DFT results

- amorphous HfO₂ with 6.7×10¹⁴ OH/cm², inhibitor layer of (diethylamino)trimethylsilane (bound by SiMe3(NEt2) + H* → SiC3H9* + C4H11N), 1.19 nm² supercell: rev-vdW-DF2//r2SCAN+rVV10 (remark: r2SCAN+rVV10 missed its lab check on layers' densities and losses; one patch of a glass that a learned potential made) saturation packing density, limited by available sites or by a loss of over 0.5 eV in energy gain relative to the first molecule 2.5 molecules per nm²
- amorphous Al₂O₃ with 7.2×10¹⁴ OH/cm², inhibitor layer of methanethiol (bound by MeSH + OH* → CH3S* + H2O), 1.11 nm² supercell: r2SCAN+rVV10 (remark: this method missed its lab check on layers' densities and losses; one patch of a glass that a learned potential made; the full layer is unfavourable at 200 °C and 100 Pa; the slab has a lower form) saturation packing density, limited by available sites or by a loss of over 0.5 eV in energy gain relative to the first molecule 4.5 molecules per nm²